{"formula": "Mg5ZnSe6", "sg": "#8", "xc": "WC", "formation energy [eV atom⁻¹]": -1.1}
{"formula": "Nb2VAl3", "sg": "C2/m", "xc": "PBEsol", "formation energy [eV atom⁻¹]": -0.3}
{"formula": "Ba2MgF6", "sg": "#164", "xc": "SevenNet-0+D3(BJ) (machine-learned potential)", "formation energy [eV atom⁻¹]": -3.8}
{"formula": "Mg2PdAg", "sg": "#123", "xc": "LDA", "formation energy [eV atom⁻¹]": -0.5}
{"formula": "MgHg2Zn2O5", "sg": "#160", "xc": "PBEsol", "formation energy [eV atom⁻¹]": -1.2}
{"formula": "HfTiOS", "sg": "#164", "xc": "LDA", "remark": "doubtful: it includes the strain energy of another functional's geometry", "formation energy [eV atom⁻¹]": -2.1}
{"formula": "Nb2W2CN3", "sg": "#6", "xc": "SevenNet-l3i5 (machine-learned potential)", "formation energy [eV atom⁻¹]": -0.5}
{"formula": "MgZnHg2SeTe3", "sg": "#25", "xc": "SCAN", "remark": "doubtful: it includes the strain energy of another functional's geometry", "formation energy [eV atom⁻¹]": -0.5}
{"formula": "CrRu5", "sg": "Cmmm", "xc": "PET-OMat-S (machine-learned potential)", "formation energy [eV atom⁻¹]": 0.1}
{"formula": "W4Ru", "sg": "#87", "xc": "PBEsol", "formation energy [eV atom⁻¹]": 0.1}
{"formula": "CoFePt2", "sg": "#119", "xc": "PBEsol", "remark": "not the ground state", "formation energy [eV atom⁻¹]": 0.0}
{"formula": "C2BrNO", "sg": "#2", "xc": "rVV10", "formation energy [eV atom⁻¹]": -0.1}
{"formula": "MnCuAl2", "sg": "#123", "xc": "r2SCAN", "formation energy [eV atom⁻¹]": -0.3}
{"formula": "CdPd5As", "sg": "#123", "xc": "r2SCAN-L", "formation energy [eV atom⁻¹]": -0.4}
{"formula": "RbNaMg2As2", "sg": "P4mm", "xc": "r2SCAN", "formation energy [eV atom⁻¹]": -0.8}
{"formula": "Pt2CdGa2", "sg": "#164", "xc": "RPA@r2SCAN", "formation energy [eV atom⁻¹]": -0.5}
{"formula": "YIn2SbTe6", "sg": "Pm", "xc": "rVV10", "formation energy [eV atom⁻¹]": -0.5}
{"formula": "Ca4ZnCdAs4", "sg": "#8", "xc": "r2SCAN+D3(BJ)", "remark": "doubtful: it includes the strain energy of another functional's geometry", "formation energy [eV atom⁻¹]": -1.2}
{"formula": "LiNO3", "sg": "#167", "xc": "RPA@r2SCAN", "formation energy [eV atom⁻¹]": -0.9, "lab value": "formation enthalpy = -483.1 kJ/mol (298 K)"}
{"formula": "Cd2Zn3Se3TeS", "sg": "Cm", "xc": "PBEsol", "formation energy [eV atom⁻¹]": -0.6}
{"formula": "CoPdAu2In", "sg": "#156", "xc": "SCAN", "remark": "not the ground state; doubtful: it includes the strain energy of another functional's geometry", "formation energy [eV atom⁻¹]": -0.2}
{"formula": "BaIn2O4", "sg": "#11", "xc": "LDA", "remark": "doubtful: it includes the strain energy of another functional's geometry", "formation energy [eV atom⁻¹]": -2.2}
{"formula": "Ca2GaNbO6", "sg": "#87", "xc": "LDA", "formation energy [eV atom⁻¹]": -3.1}
{"formula": "ScGa4N5", "sg": "I4/m", "xc": "RPA@r2SCAN", "formation energy [eV atom⁻¹]": -0.5}
{"formula": "MoNiAs", "sg": "#189", "xc": "r2SCAN", "formation energy [eV atom⁻¹]": -0.2}
{"formula": "MgBePb2P2As2", "sg": "P1", "xc": "SG4", "formation energy [eV atom⁻¹]": 0.0}
{"formula": "TiPt2Se5Te", "sg": "#8", "xc": "rVV10", "formation energy [eV atom⁻¹]": -0.5}
{"formula": "Cd3MgS3Se", "sg": "#160", "xc": "PET-OMat-S (machine-learned potential)", "formation energy [eV atom⁻¹]": -0.8}
{"formula": "SrAu5", "sg": "#216", "xc": "LDA", "formation energy [eV atom⁻¹]": -0.4}
{"formula": "MnCo5P", "sg": "#123", "xc": "MACE-MPA-0 (machine-learned potential)", "formation energy [eV atom⁻¹]": -0.1}
{"formula": "Sc3Pd2Cu", "sg": "#123", "xc": "r2SCAN", "formation energy [eV atom⁻¹]": -0.7}
{"formula": "Fr3At2IBr3Cl3", "sg": "#8", "xc": "PBEsol", "formation energy [eV atom⁻¹]": -1.2}